Computed values

vacant N site near the interface of Si₃N₄ on both polar faces of GaN, 3.7 Å from the N-face GaN (000-1) interface (interface 2) into the amorphous Si₃N₄, bonded to 3 Si
functional: r²SCAN
remark: one site in one model; one charge is only metastable; the glass itself may hold the carrier; includes a wider rearrangement of the stack; not converged with the cell's size; the same calculation in HSE06 missed its lab check
E_t − E_v (+3/+2), GaN: 0.33 eV